First-principles data

[r2SCAN] InGaZnO₄ in the amorphous state, O atom (bonded to 2 In and 2 Zn; 2.97 Å from the defect) at an O vacancy holding one H (charge -1; as H on metal; the missing O was bonded to 1 In, 1 Ga and 1 Zn; nearest metals In at 1.8 Å, Zn at 1.9 Å, Ga at 2.1 Å, In at 2.7 Å and In at 3.5 Å) (remark: not checked against measurements; a learned potential made the glass; it may ionize in a larger cell; metals trap two of the electrons, and in HSE06 such forms are almost never as stable as charge +1; without the cell's charged background, about 0.2 eV higher per unit of positive charge; with the core hole its sign may differ): O 1s binding energy shift in the initial-state approximation, relative to the O mean in the pristine film = -0.60 eV, change in the atom's initial-state O 1s binding energy on introducing the defect = -0.14 eV
[r2SCAN] amorphous In-Zn oxide (In:Zn = 1:5), O atom (bonded to 2 In and 2 Zn; 3.26 Å from the defect) at interstitial H (charge -1; as a hydroxyl; nearest metals Zn at 2.3 Å, Zn at 2.4 Å, Zn at 2.4 Å, Zn at 2.5 Å and In at 2.8 Å) (remark: not checked against measurements; a learned potential made the glass; it may ionize in a larger cell; metals trap two of the electrons, and in HSE06 such forms are almost never as stable as charge +1; without the cell's charged background, about 0.2 eV higher per unit of positive charge; with the core hole its sign may differ): O 1s binding energy shift in the initial-state approximation, relative to the O mean in the pristine film = 0.33 eV, change in the atom's initial-state O 1s binding energy on introducing the defect = 0.02 eV